Simulation summary

1. Ba₂HfPbO₆ (space group P4/mmm), +1.5% isotropic strain within the (001) plane: GGA-PBEsol ε⊥ (normal to the (001) plane) -0.783 %
2. HfO₂ (space group P4₂/nmc), +1% isotropic strain within the (001) plane: GGA-PBE ε⊥ (normal to the (001) plane) -0.375 %
3. KLaMg₂O₄ (space group P4/mmm), -3% isotropic strain within the (001) plane: GGA-PBEsol ε⊥ (normal to the (001) plane) 1.269 %
4. anatase (TiO₂), +3% isotropic strain within the (001) plane: GGA-PBEsol ε⊥ (normal to the (001) plane) -3.919 %
5. LiInO2 (space group I41/amd), -1.2% biaxial strain in the (001) plane: GGA-PBEsol ε⊥ (normal to the (001) plane) 2.151 %
6. MoSiC2 (space group P-4m2), +3% biaxial strain in the (001) plane: GGA-PBEsol ε⊥ (normal to the (001) plane) -2.940 %
7. TiTaN2 (space group P4/mmm), +2% biaxial strain in the (001) plane: GGA-PBEsol ε⊥ (normal to the (001) plane) -0.676 %
8. rutile SnO₂, +1.5% isotropic strain within the (001) plane: GGA-PBE ε⊥ (normal to the (001) plane) -0.945 %
9. InTe₂ (space group P3̄m1), +2% isotropic strain within the (001) plane: GGA-PBE ε⊥ (normal to the (001) plane) -2.296 %
10. ThTc₂Si₂ (space group I4/mmm), -0.8% isotropic strain within the (001) plane: r2SCAN meta-GGA ε⊥ (normal to the (001) plane) 1.279 %
11. Co₂HfSi₂ (space group I4/mmm), +1.6% isotropic strain within the (001) plane: GGA-PBEsol ε⊥ (normal to the (001) plane) -1.327 %
12. Fe₂Co₃Ni₃ (space group P4̄m2), -1.6% isotropic strain within the (001) plane: GGA-PBEsol ε⊥ (normal to the (001) plane) 1.942 %
13. Pb2FeNbO6 (space group P4/mmm), -2.4% biaxial strain in the (001) plane: GGA-PBE (remark: not the ground state) ε⊥ (normal to the (001) plane) 2.839 %
14. Pb2SSe (space group P4/mmm), -1.2% biaxial strain in the (001) plane: GGA-PBE ε⊥ (normal to the (001) plane) 0.305 %
15. MoWO6 (space group P4mm), +0.75% biaxial strain in the (001) plane: r2SCAN meta-GGA ε⊥ (normal to the (001) plane) -0.759 %
16. MnFeNi (space group I4mm), -1.5% isotropic strain within the (001) plane: GGA-PBEsol (remark: doubtful) ε⊥ (normal to the (001) plane) 1.378 %
17. La2RuAlO6 (space group I4/m), +0.5% biaxial strain in the (001) plane: GGA-PBEsol ε⊥ (normal to the (001) plane) -0.388 %
18. Ni₆GaAl (space group P4/mmm), +1.5% isotropic strain within the (001) plane: GGA-PBEsol ε⊥ (normal to the (001) plane) -1.957 %
19. Pb₂ZrTiO₆ (space group I4mm), -1.5% isotropic strain within the (001) plane: GGA-PBEsol ε⊥ (normal to the (001) plane) 2.676 %
20. Na₃AsSe₄ (space group P4̄2₁c), +0.75% isotropic strain within the (001) plane: GGA-PBEsol ε⊥ (normal to the (001) plane) -0.647 %
21. Zr3GeO8 (space group I-42m), +1.6% biaxial strain in the (001) plane: GGA-PBEsol ε⊥ (normal to the (001) plane) -1.041 %
22. MgFeO₂ (space group Pmmm), -0.5% isotropic strain within the (001) plane: GGA-PBE ε⊥ (normal to the (001) plane) 0.459 %
23. TiNbN₂ (space group P4/mmm), -1.5% isotropic strain within the (001) plane: GGA-PBE ε⊥ (normal to the (001) plane) 0.781 %
24. Ba₄PbSn₅O₁₅ (space group P4/mmm), -2% isotropic strain within the (001) plane: GGA-PBE ε⊥ (normal to the (001) plane) 1.334 %
25. W₂MoGe₃Si₃ (space group I4mm), -1% isotropic strain within the (001) plane: r2SCAN meta-GGA ε⊥ (normal to the (001) plane) 0.408 %
26. GdRu₂Ge₂ (space group I4/mmm), -1% isotropic strain within the (001) plane: GGA-PBEsol ε⊥ (normal to the (001) plane) 1.087 %
27. In₂GaAs₃ (space group I4̄m2), -0.8% isotropic strain within the (001) plane: GGA-PBE ε⊥ (normal to the (001) plane) 0.793 %
28. RuNiGaAl (space group P4mm), -3% isotropic strain within the (001) plane: GGA-PBEsol ε⊥ (normal to the (001) plane) 3.025 %
29. BiFeO3 (space group P4mm), +2% biaxial strain in the (001) plane: rev-vdW-DF2 ε⊥ (normal to the (001) plane) -2.782 %
30. TaNbIr₂ (space group P4/mmm), -0.8% isotropic strain within the (001) plane: GGA-PBEsol ε⊥ (normal to the (001) plane) 0.730 %
31. tetragonal BaFe₂As₂, -0.5% isotropic strain within the (001) plane: GGA-PBE (remark: doubtful) ε⊥ (normal to the (001) plane) 0.642 %
32. AgInFe2Te4 (space group I-42m), -1.5% biaxial strain in the (001) plane: GGA-PBEsol ε⊥ (normal to the (001) plane) 2.253 %